DFT results

1. bare Cu(111), C atom (bonded to 3 H and S) of intact adsorbed MeSH, coverage 1.14 per nm²: RPBE ΔSCF on r²SCAN+rVV10 geometries (remark: its lab check passed, but had no case like this) binding energy of the C 1s photoemission line (zero at the Fermi level, calibrated using one measured line) 285.33 eV
2. the gas-phase dissociative ionization e⁻ + AlOBr → AlBr⁺ + O + 2 e⁻: B2GP-PLYP-D3(BJ)//ωB97X-D3(BJ) (remark: not checked against measurements) thermodynamic energy threshold E_thr at 0 K 13.35 eV